First-principles data

Compound  Symmetry  Case  Method  Remark  Formation energy per atom [eV atom⁻¹]  experiment
AsCaNa  #129  -  PET-OMAD-S+D3(BJ) (machine-learned potential)  -  -0.7  -
C3Si2W  #156  -  DFT-PBE  doubtful: it includes the strain energy of another functional's geometry  0.1  -
MoSi4W  #65  -  DFT-r2SCAN  -  -0.4  -
MoNb  #221  superlattice with a 1 + 1 repeat  DFT-r2SCAN  -  -0.1  -
Au5Ba  #191  -  MACE-MPA-0 (machine-learned potential)  -  -0.4  -
C2NbSi  #156  -  DFT-r2SCAN  -  -0.1  -
Sc4Cu3Au  Im-3m  -  AM05  -  -0.4  -
NaP2Ta  #166  -  DFT-r2SCAN  -  -0.6  -
MoN2W  #187  -  PET-OMat-S (machine-learned potential)  -  -0.3  -
TiZr2N3  I4/mmm  -  DFT-PBEsol  -  -1.9  -
SiO2  I41/amd  -  DFT-PBEsol  -  -2.7  SiO2 (amorphous): formation enthalpy -903.49 kJ/mol, or -3.1213 eV/atom (298.15 K)
cadmium zirconate (CdZrO3)  #148  -  DFT (LDA)  -  -2.8  -